C4H12I4N2 (P-1) / r2SCAN (remark: without LO-TO splitting) / maximum zone-center phonon frequency (no LO-TO splitting): 3237 cm^-1